Crystal; Case; Functional; On-site force constant of Ti (softest direction) [eV/Å²]; On-site force constant of Ti (intermediate direction) [eV/Å²]; On-site force constant of Ti (stiffest direction) [eV/Å²]
AlN; Ti_i, +2 charge state with 2 unpaired e⁻; DFT (r2SCAN); 21.9; 25.6; 26.4